Simulation summary

With HISS, we obtain for a substitutional Cu impurity at the Al site in rhombohedral perovskite lanthanum aluminum oxide (N↑ − N↓ equivalent to 1 μB at q = +1 and 2 μB at q = 0) (remark: this method missed its lab check) a transition level above valence band (+1/0) of 0.34 eV and a transition level below conduction band (+1/0) of 5.82 eV.

With HSE06 hybrid DFT, we obtain for Na on Ga's site in GaAl7N8 (Cm) (an ordered alloy) (remark: the host's gap may be too narrow) a transition level above valence band (+1/0) of 0.85 eV, a transition level below conduction band (+1/0) of 4.38 eV, a transition level above valence band (0/-1) of 1.32 eV and a transition level below conduction band (0/-1) of 3.91 eV.

Calculations on a substitutional Si impurity at the Pb site in antiferroelectric lead zirconium oxide (Wyckoff site 4g, coordinated by 4 O atoms, average bond length 2.50 Å) with r2SCAN with HSE06 band edges (remark: a charge may not be stable; a lower state may be missing; the carriers may be the host's own; the host's gap is unsure; the carriers probably lie mostly on the host's atoms) yield a transition level above valence band (0/-2) of 3.74 eV and a transition level below conduction band (0/-2) of 0.11 eV.

With DD-r2SCAN, we obtain for a substitutional F impurity at the O site in zirconium orthosilicate (I4_1/amd) (N↑ − N↓ equivalent to 0 μB at q = +1 and 1 μB at q = 0) (remark: one charge is never the lowest (negative U)) a transition level above valence band (+1/0) of 6.43 eV and a transition level below conduction band (+1/0) of 1.25 eV.